Simulation summary

third transition state in the aqueous cleavage of the Si-O bond of Si(NH2)(OH)2-OSiH3 (a cluster model of silicon oxynitride) by H2F3⁻, 3 further explicit waters, etchant at 1 mol/L, associative path; at this point: H transfer / ωB97M-V/SMD//B3LYP-D4 / WBI of the Si–O bond to the leaving group: 0.42 / IAO charge on the central Si atom: 1.89 e / IAO charge q(O) of the leaving atom: -0.91 e